DFT results

DFT-r2SCAN gives ZrO2 covered by OsTi (remark: a learned potential made the glass) a work function of the parted electrode of 3.65 eV and a unrelaxed work of separation of 3.67 J/m². DFT-r2SCAN predicts that Al2O3 covered by FeSi3 (remark: a learned potential made the glass) has a work function of the parted electrode of 4.68 eV and a unrelaxed work of separation of 1.23 J/m². DFT-r2SCAN predicts that SbTa on amorphous ZrO2 (remark: a learned potential made the glass) has a work function of the parted electrode of 4.43 eV and a unrelaxed work of separation of 0.454 J/m². DFT-r2SCAN gives HfLa on amorphous Al2O3 (remark: a learned potential made the glass) a work function of the parted electrode of 2.69 eV and a unrelaxed work of separation of 2.83 J/m². DFT-r2SCAN predicts that HfO2 covered by OsZr (remark: a learned potential made the glass) has a work function of the parted electrode of 3.36 eV and a unrelaxed work of separation of 3.56 J/m². DFT-r2SCAN gives HfO2 covered by Hf3Ru (remark: a learned potential made the glass) a work function of the parted electrode of 3.51 eV and a unrelaxed work of separation of 3.56 J/m². DFT-r2SCAN gives V3Cr on amorphous ZrO2 (remark: a learned potential made the glass) a work function of the parted electrode of 3.92 eV and a unrelaxed work of separation of 3.43 J/m². DFT-r2SCAN predicts that Ta3Sn on amorphous HfO2 (remark: a learned potential made the glass) has a work function of the parted electrode of 4.30 eV and a unrelaxed work of separation of 1.25 J/m². DFT-r2SCAN gives La3Hf on amorphous HfO2 (remark: a learned potential made the glass) a work function of the parted electrode of 2.81 eV. DFT-r2SCAN gives La3Ni on amorphous HfO2 (remark: a learned potential made the glass) a work function of the parted electrode of 2.67 eV. DFT-r2SCAN predicts that AgCa on amorphous HfO2 (remark: a learned potential made the glass) has a work function of the parted electrode of 2.79 eV and a unrelaxed work of separation of 2.68 J/m².